Calculated properties

Within r²SCAN, SbO(PO4) (space group P2_12_12_1) is found to have an electron mass parallel to the a-axis of 0.45 m_e, an electron effective mass along c of 0.50 m_e and a conduction-band effective mass along b of 0.59 m_e.

K2Pb2TeS2 (space group C2/m) was studied in r2SCAN+rVV10, where its conduction-band effective mass at 14° from the c axis equals 0.29 m_e, its electron effective mass at 14° from the normal to the bc plane equals 0.68 m_e and its conduction-band effective mass along b equals 1.1 m_e.

Within r²SCAN, K6PaO6 (space group R-3) is found to have a conduction-band effective mass parallel to the ab plane of 18 m_e and an electron effective mass along c of 29 m_e.

Within r²SCAN, La4O4Te3 (space group Amm2) is found to have an electron mass parallel to the a-axis of 0.10 m_e, a conduction-band effective mass along b of 2.2 m_e and an electron effective mass along c of 5.1 m_e.